{"formula": "cleavage of the Si–O bond by aqueous NH2O⁻ in the Si(OH)F2-OSiH3 cluster model of SiO2", "case": "3 additional explicit water molecules, 1 M etchant, associative pathway, not the lowest path found", "xc": "r2SCAN-D4/SMD//B3LYP-D4", "remark": "this method missed its lab check", "ΔG‡ at 25 °C (maximum rise in G from the reactants or any prior minimum) [kJ mol⁻¹]": 83.4}